Calculated properties

| Formula | Symmetry | System | Theory | Remark | net spin magnetic moment per cell [Bohr magnetons] | Maximum local spin moment [Bohr magnetons] |
|---|---|---|---|---|---|---|
| 4H-GeC | P6₃mc | neutral vacancy on the germanium sublattice (VGe) (site 1 of 2), periodic cell with 32 atoms | DFT-PBEsol | doubtful | 0.438 | 0.229 |